Calculated properties

Within HSE06-D3(BJ)//r2SCAN+rVV10, the reaction In(dmae)2* + Hdmae(g) → In(dmae)3* + H* (on O) (dmae = 2-dimethylaminoethoxide) at a top In atom (originally bonded to 5 O) on adsorbate-free In₂O₃(111) (bixbyite) (surface unit cell of 1.78 nm²) (remark: not checked against measurements; a state may be metastable; crowded by its periodic images; the last uptake includes an O atom's return to its site) is found to have a ΔE of ligand uptake of -0.96 eV.

Within r2SCAN+rVV10, the reaction Li* + F* + Hacac(g) → Li(acac)* + HF(g) at a top Li atom (originally bonded to 5 F) on LiF(100) (1.18 nm² cell) (remark: not checked against measurements) is found to have a ΔE of ligand uptake of 1.04 eV.

Within HSE06-D3(BJ)//r2SCAN+rVV10, the reaction Ti* + Hacac(g) → Ti(acac)* + H* (on O) at a top Ti atom (originally bonded to 5 O) on pristine (101) facet of anatase TiO₂ (surface unit cell of 1.55 nm²) (remark: not checked against measurements) is found to have a ΔE of ligand uptake of -1.49 eV.

The reaction Al(C2H5)* + F* + Zn(C2H5)2(g) → Al(C2H5)2* + ZnF(C2H5)(g) at a top Al atom (originally bonded to 2 O and 2 F) on amorphous-phase Al₂O₃, θ(F) = 7.2 nm⁻² (surface unit cell of 1.11 nm²) was studied in RPBE//r2SCAN+rVV10 (remark: not checked against measurements; a state may be metastable; one patch of a glass that a learned potential made; the surface is metastable, as it has a lower form), where its ΔE of ligand uptake equals 1.03 eV.

Within HSE06-D3(BJ)//r2SCAN+rVV10, the reaction Hf* + F* + Hhfac(g) → Hf(hfac)* + HF(g) at a top Hf atom (originally bonded to already come out onto the surface, 6.3 Å from its site, and has 6 F) on fluorinated monoclinic HfO2(-111), with 18.3 F per nm² (in a rebuilt form of the surface, 1.31 nm² cell) (remark: not checked against measurements; the surface has many rebuilt forms, and lower ones may exist; the surface is metastable, as it has a lower form) is found to have a ΔE of ligand uptake of -0.32 eV.

The reaction Zr* + Hacac(g) → Zr(acac)* + H* (on O) at a top Zr atom (originally bonded to 6 O) on pristine monoclinic ZrO₂(-111) (surface unit cell of 1.33 nm²) was studied in HSE06-D3(BJ)//r2SCAN+rVV10 (remark: not checked against measurements), where its ΔE of ligand uptake equals -2.64 eV.

Within HSE06-D3(BJ)//r2SCAN+rVV10, the reaction Zn(C2H5)* + F* + Zn(C2H5)2(g) → Zn(C2H5)2* + ZnF(C2H5)(g) at a top Zn atom (originally bonded to 4 F and 1 O) on fluorinated wurtzite ZnO(10-10), with 11.9 F per nm² (1.34 nm² cell) (remark: not checked against measurements; a state may be metastable; the surface is metastable, as it has a lower form) is found to have a ΔE of ligand uptake of 0.37 eV.

The reaction Y(NMe2)* + F* + HNMe2(g) → Y(NMe2)2* + HF(g) at a top Y atom (originally bonded to 8 F) on YF3(010) (1.66 nm² cell) was studied in r2SCAN+rVV10 (remark: not checked against measurements; a state may be metastable), where its ΔE of ligand uptake equals 1.52 eV.